Q: What does r2SCAN give for SrTcF6 (R-3m, No. 166)?
A: The magnetic moment is 0.4 Bohr magnetons per atom.